Computed values

Q: What does r²SCAN give for orthorhombic Nd2SnS5 in Pbam?
A: The nearest neighbours (Sn–S) is 2.58 Å and the nearest neighbours (Nd–S) is 2.80 Å.

Task: estimate the r²SCAN+rVV10 result for monoclinic C5H5N3OS in P21/c.
Answer: nearest neighbours (C–S) 1.74 Å

Task: estimate the r²SCAN result for orthorhombic Zr3CuS in Cmcm.
Answer: nearest neighbours (Zr–S) 2.49 Å and nearest neighbours (Zr–Cu) 2.70 Å

Task: estimate the r²SCAN result for V7Cr in I4/mmm.
Answer: nearest neighbours (V–Cr) 2.54 Å and nearest neighbours (V–V) 2.54 Å

Q: What does r²SCAN give for trigonal HfTi3Al2 in P-3m1?
A: The nearest neighbours (Ti–Al) is 2.66 Å and the nearest neighbours (Hf–Ti) is 2.83 Å.

Task: estimate the r²SCAN+rVV10 result for C9H13ClN2O6 in P21.
Answer: nearest neighbours (H–O) 0.97 Å, nearest neighbours (H–N) 1.03 Å, nearest neighbours (C–H) 1.08 Å, nearest neighbours (C–O) 1.22 Å, nearest neighbours (O–N) 1.23 Å and nearest neighbours (C–C) 1.38 Å

Task: estimate the r²SCAN+U result for CuIrF6 in C2/c.
Answer: nearest neighbours (Cu–F) 1.89 Å and nearest neighbours (Ir–F) 1.92 Å

Task: estimate the r²SCAN result for orthorhombic Y2InGa3 in Fmmm.
Answer: nearest neighbours (Ga–Ga) 2.40 Å, nearest neighbours (In–Ga) 2.56 Å, nearest neighbours (Y–Ga) 3.17 Å and nearest neighbours (Y–In) 3.25 Å

Q: What does r²SCAN+U give for Mn3VO6 in Cmc21?
A: The nearest neighbours (V–O) is 1.71 Å and the nearest neighbours (Mn–O) is 1.91 Å.

Q: What does r²SCAN give for ZrCo2Si2 in I4/mmm?
A: The nearest neighbours (Co–Si) is 2.22 Å and the nearest neighbours (Zr–Si) is 2.88 Å.

Task: estimate the r²SCAN result for tetragonal MnFe2Ru in I4/mmm.
Answer: nearest neighbours (Fe–Fe) 2.60 Å and nearest neighbours (Mn–Ru) 2.60 Å

Task: estimate the r²SCAN+U+rVV10 result for trigonal Cs3Ag2MnBr9 in P-3m1.
Answer: nearest neighbours (Mn–Br) 2.63 Å, nearest neighbours (Ag–Br) 2.68 Å and nearest neighbours (Cs–Br) 3.79 Å